Calculated properties

Within r2SCAN, the (N(O) + Si(La)) complex in hexagonal La2O3 in P-3m1 (charge state -2, at the O site with 6 La neighbors at 2.73 Å) is found to have a Bader charge of one La atom 4.1 Å from the defect center of 2.05 e, a Bader charge of one O atom 4.2 Å from the defect center of -1.36 e, a ⟨q_Bader⟩ over 2 O atoms at 4.3 Å from the defect centre of -1.37 e and a Bader charge of one La atom 5.8 Å from the defect center of 2.07 e.
Within BEEF-vdW on rev-vdW-DF2 geometries, an ordered monolayer of the carboxylic acid C12H24O3 (R-COOH → RCOO* + ½ H2, R = 11-hydroxyundecyl) on bare Ir(111) (3.93 molecules per nm², 1 per cell) (remark: not checked against measurements) is found to have a work function of the bare surface of 5.71 eV.
Within ωB97M-V//ωB97X-D3(BJ), the ligand-exchange pathway from WH2Cl4 + AlH3 to WH3Cl3 + AlH2Cl in the gas phase (remark: not checked against measurements) is found to have a molar reaction enthalpy ΔrH at T = 298 K of -131.3 kJ/mol, a Gibbs free energy change for the reaction at 100 °C and 1 bar of -135.6 kJ/mol, a Gibbs free energy change for the reaction at 200 °C and 1 bar of -136.8 kJ/mol, a Gibbs free energy change for the reaction at 300 °C and 1 bar of -137.9 kJ/mol and a Gibbs free energy change for the reaction at 400 °C and 1 bar of -139.1 kJ/mol.
an intact Al–O bond near the interface of amorphous Al2O3 on a SnO(001) substrate (0.4 Å into the amorphous Al2O3 from interface 1, total charge 0, reaction: Al-O + H2 → Al-H + H-O) was studied in RPBE (remark: one path at one site in one model; an end point may not be fully relaxed; may include a change elsewhere in the stack; no saddle lies above both ends; not checked against measurements), where its ETS − EIS equals 0.16 eV.
A Ru(Ge) center in rutile GeO2 (charge +1, spin 3/2, about D2h symmetry, nucleus: Ge with 6 O at 1.87 to 1.95 Å, 3.48 Å from the atom with the most spin, mean of 4 alike) was studied in PBEsol on HSE06 geometries (remark: not a gapped ground state in this method), where its atomic spin population (Voronoi partitioning) equals 0.003 electrons.
AlCl* and CH3CH(CH2)CH3* formation from Al(CH3CH(CH2)CH3)Cl* on the RuAl(110) surface terminated by aluminum and ruthenium was studied in harmonic transition-state theory on r2SCAN+rVV10//rev-vdW-DF2 (remark: the same calculation in rev-vdW-DF2 missed its lab check on barriers; the slab's lower magnetic state isn't used), where its 200 °C forward rate constant, log10(k/s⁻¹) equals 9.9, its 300 °C forward rate constant, log10(k/s⁻¹) equals 10.3, its 400 °C forward rate constant, log10(k/s⁻¹) equals 10.6 and its log10 kb (s⁻¹ per site, unit coverages) at 300 °C equals 7.9.
An O atom (neighbours Ga at 1.83 Å (which has 4 O), Ga at 1.85 Å (3 O), Ga at 2.02 Å (5 O); 3.01 Å from the defect) at an O vacancy (charge +1; the missing O was bonded to 3 Ga; nearest metals Ga at 1.9 Å, Ga at 2.0 Å, Ga at 2.4 Å, Ga at 2.9 Å and In at 3.7 Å) in amorphous oxide of In and Ga in the atomic ratio 1:5 was studied in LAK on r2SCAN geometries (remark: not checked against measurements; a learned potential made the glass; this form is never the stable one in HSE06), where its ¹⁷O isotropic hyperfine coupling constant equals -32.5 MHz, its smallest-magnitude principal value of the ¹⁷O hyperfine tensor equals -23.3 MHz, its principal value of A(¹⁷O) with the second-largest magnitude equals -23.5 MHz and its ¹⁷O HFC tensor principal value of greatest magnitude equals -50.6 MHz.
the bond-breaking step H2O* → OH* + H* on fluorine-precovered rhodium (111), 11.9 F nm⁻² (slab area 1.01 × 10⁻¹⁴ cm² per cell) was studied in r2SCAN+rVV10//rev-vdW-DF2 (remark: the same calculation in rev-vdW-DF2 missed its lab check on clean surfaces' barriers; the slab's lower magnetic state isn't used), where its barrier height from the adsorbed reactant to the transition state equals 2.66 eV, its ETS − E(separately adsorbed products) equals 0.60 eV, its transition-state level on the energy profile, with the gas-phase reactant as zero equals 0.96 eV and its ΔΔE_TS (covered − clean, each vs. gas phase) equals 0.64 eV.